Simulation summary

Calculations on the gas-phase reaction HfI3 → HfI2 + I with a collision-limit estimate on ωB97M-V//PBE0-D3(BJ) with Lindemann falloff (remark: not checked against measurements; spin-contaminated) yield a decadic logarithm of the maximum rate coefficient in s⁻¹ at 300 °C in 100 Pa of N<sub>2</sub> of -16.3.
With a collision-limit estimate on PBE0-D3(BJ) with Lindemann falloff, we obtain for the gas-phase reaction Ru(Me-amd)2(CO)2 → Ru(Me-amd)2(CO) + CO (Me-amd: N,N'-dimethylacetamidinate) (remark: not checked against measurements) a decadic logarithm of the maximum rate coefficient in s⁻¹ at 300 °C in 100 Pa of N<sub>2</sub> of 1.5.